At the vdW-DF3-opt2 level, W (wolfram) in Fd$\bar{3}$m, #227 (+2.25% biaxial strain parallel to (001)) shows a density of states within about 0.2 eV of the Fermi level of 1.220 states/eV per atom, an energy relative to the unstrained cell of 6.269 meV/atom and a mean in-plane stress, positive in tension of 3.520 GPa.